DFT results

* Ag₂MgSnS₄ in P4̄2m, #111: AMSET without the carriers' screening of phonons (r2SCAN's bands fitted to HSE06's, with spin-orbit coupling) POP share of the total electron scattering rate at 600 K (pure crystal) 93 %, n-type power factor anisotropy at 600 K (AMSET, best-axis peak over worst-axis value at the same doping) 1.1, (S²σ)_max along the best-performing axis (n-type, T = 600 K, AMSET) 6.6 μW/(cm K²), electron conductivity σn at 600 K (10¹⁹ electrons/cm³, AMSET) 82 S/cm, AMSET carrier mobility at an n-type doping level of 10¹⁹ cm⁻³ and T = 600 K 51 cm2/V·s